Computed values

BaCaNb4N8 (P-31m)
functional: r2SCAN
net magnetic moment μ: 0.00 μB per atom

Mg8RuIr7F48 (R-3)
functional: r2SCAN
remark: the magnetic order is undecided
net magnetic moment μ: 0.14 μB per atom

RbTmBr4 (C2/c)
functional: r2SCAN+rVV10
remark: 4f moments left out
net magnetic moment μ: 0.00 μB per atom

Ba4ZrRu3O12 (R-3m)
functional: r2SCAN
remark: the magnetic order is undecided
net magnetic moment μ: 0.00 μB per atom

iseite (Mn2Mo3O8)
functional: HSE06
net magnetic moment μ: 0.00 μB per atom

ZrMnFe (Amm2)
functional: r2SCAN
net magnetic moment μ: 0.97 μB per atom

LaRuSi2 (P21/m)
functional: r2SCAN
net magnetic moment μ: 0.00 μB per atom

SrNi5As3 (Cmcm)
functional: r2SCAN
net magnetic moment μ: 0.00 μB per atom

BaScNi4P4 (P4/mmm)
functional: r2SCAN
net magnetic moment μ: 0.00 μB per atom

PtCu24Al7 (Imm2)
functional: r2SCAN
net magnetic moment μ: 0.00 μB per atom

Hg7Cd4 (P-6m2)
functional: r2SCAN
net magnetic moment μ: 0.00 μB per atom

SO3 (P21/c)
functional: r2SCAN+rVV10
net magnetic moment μ: 0.00 μB per atom